Calculated properties

| crystal | symmetry | case | method | remark | result |
|---|---|---|---|---|---|
| β-Si3N4 | - | point defect Sb_Si, net spin 1 μB at charge 0 and 0 μB at charge -1, in a metastable form at charge -1 | HISS + one-dimensional multiphonon theory with HSE06 coupling | one charge is never the lowest (negative U); depends on where the coupling is taken; such values missed their lab check badly, and real capture can be far faster | direct multiphonon capture cross-section at 300 K (electron capture at charge 0) 2.3e-16 cm² |
| monoclinic HfO2 | P2_1/c | point defect Hg_Hf, net spin 1 μB at charge -1 and 0 μB at charge -2 | HSE06 + one-dimensional multiphonon theory | the host also self-traps holes; other routes probably dominate; near or past the s-wave limit, so it only shows fast capture; depends on where the coupling is taken; such values missed their lab check badly, and real capture can be far faster | direct multiphonon capture cross-section at 300 K (hole capture at charge -2) 1.8e-15 cm²; direct multiphonon capture cross-section at 150 K (hole capture at charge -2) 2.1e-15 cm²; direct multiphonon capture cross-section at 450 K (hole capture at charge -2) 2.1e-15 cm²; direct multiphonon capture coefficient at 300 K (hole capture at charge -2) 1.2e-08 cm³/s; activation energy of the capture cross-section near 300 K (hole capture at charge -2) 0.00 eV |
| wurtzite GaN | P63mc | interstitial Ni, net spin 1 μB at charge +1 and 0 μB at charge 0 | HSE06 + one-dimensional multiphonon theory | from an extrapolated curve; other routes probably dominate; such values missed their lab check badly, and real capture can be far faster | direct multiphonon capture cross-section at 300 K (electron capture at charge +1) 8.1e-15 cm²; direct multiphonon capture cross-section at 150 K (electron capture at charge +1) 1.6e-14 cm²; direct multiphonon capture cross-section at 450 K (electron capture at charge +1) 5.2e-15 cm²; direct multiphonon capture coefficient at 300 K (electron capture at charge +1) 2.1e-07 cm³/s; activation energy of the capture cross-section near 300 K (electron capture at charge +1) -0.03 eV |
| zinc blende Si0.5Ge0.5 | - | point defect W_Si, an ordered alloy, net spin 2 μB at charge 0 and 1 μB at charge -1 | HSE06 + one-dimensional multiphonon theory | the same atoms are lower as another defect; the spin is unsure; such values missed their lab check badly, and real capture can be far faster | direct multiphonon capture cross-section at 300 K (electron capture at charge 0) 9.5e-16 cm²; direct multiphonon capture cross-section at 150 K (electron capture at charge 0) 1.7e-15 cm²; direct multiphonon capture cross-section at 450 K (electron capture at charge 0) 6.5e-16 cm²; direct multiphonon capture coefficient at 300 K (electron capture at charge 0) 1.9e-08 cm³/s; activation energy of the capture cross-section near 300 K (electron capture at charge 0) -0.02 eV |
| 4H-SiC | P6_3mc | point defect Be_C, on the quasi-cubic site of C, net spin 3 μB at charge +1 and 2 μB at charge 0 | HSE06 + one-dimensional multiphonon theory | one charge is never the lowest (negative U); the same atoms are lower as another defect; the spin is unsure; such values missed their lab check badly, and real capture can be far faster | direct multiphonon capture cross-section at 300 K (hole capture at charge 0) 2.5e-17 cm²; direct multiphonon capture cross-section at 150 K (hole capture at charge 0) 2e-17 cm²; direct multiphonon capture cross-section at 450 K (hole capture at charge 0) 4e-17 cm²; direct multiphonon capture coefficient at 300 K (hole capture at charge 0) 2.3e-10 cm³/s; activation energy of the capture cross-section near 300 K (hole capture at charge 0) 0.02 eV |
| baddeleyite (ZrO2) | - | point defect Re_Zr, net spin 0 μB at charge +3 and 1 μB at charge +2 | DD-r2SCAN + one-dimensional multiphonon theory with HSE06 coupling | the host also self-traps holes; the repulsion is overstated; such values missed their lab check badly, and real capture can be far faster | direct multiphonon capture cross-section at 300 K (hole capture at charge +2) 7e-24 cm² |
| ordered Hf0.5Zr0.5O2 | Pc | point defect V_Zr, net spin 1 μB at charge -3 and 0 μB at charge -4, in a metastable form at charge -4 | DD-r2SCAN + one-dimensional multiphonon theory with HSE06 coupling | one charge is never the lowest (negative U); the host also self-traps holes; from an extrapolated curve; near or past the s-wave limit, so it only shows fast capture; depends on where the coupling is taken; such values missed their lab check badly, and real capture can be far faster | direct multiphonon capture cross-section at 300 K (hole capture at charge -4) 7.1e-15 cm² |
| α-Al2O3 | R-3c | interstitial Au, net spin 0 μB at charge +1 and 1 μB at charge 0, in a metastable form at charge +1 | DD-r2SCAN + one-dimensional multiphonon theory with HSE06 coupling | one charge is never the lowest (negative U); from an extrapolated curve; other routes probably dominate; such values missed their lab check badly, and real capture can be far faster | direct multiphonon capture cross-section at 300 K (electron capture at charge +1) 9.7e-18 cm² |